Calculated properties

| compound | symmetry | functional | shear elastic modulus [GPa] | E [GPa] |
|---|---|---|---|---|
| GeNi3O15Ti5 | P21 | r²SCAN+U | 75 | 199 |